{"formula": "reduced-density amorphous InGaZnO4 (ρ = 5.24 g cm⁻³)", "case": "metal with a share of the trapped electrons at interstitial H (charge -1; with two electrons trapped on metals)", "xc": "r2SCAN ΔSCF", "remark": "not checked against measurements; a learned potential made the glass; some sites may ionize in a larger cell; most sites include a lasting rearrangement of the glass; most sites are probably less stable than at charge +1", "Zn 2p ΔBE spread (1σ over the 5 selected sites that are Zn) [eV]": 0.33}
{"formula": "amorphous oxide with a metal composition of In:Ga:Zn = 1:3:6", "case": "metal with a share of the trapped electrons at an O vacancy holding one H (charge -1; with two electrons trapped on metals)", "xc": "r2SCAN ΔSCF", "remark": "not checked against measurements; a learned potential made the glass; most sites may ionize in a larger cell; some sites include a lasting rearrangement of the glass; most sites are probably less stable than at charge +1", "Zn 2p ΔBE spread (1σ over the 21 selected sites that are Zn) [eV]": 0.28}
{"formula": "amorphous In-Ga-Zn oxide (In:Ga:Zn = 1:3:2)", "case": "nearest metal to an H on metal at an O vacancy holding one H (charge +1)", "xc": "r2SCAN ΔSCF", "remark": "not checked against measurements; a learned potential made the glass", "Zn 2p ΔBE spread (1σ over the 4 selected sites that are Zn) [eV]": 0.16}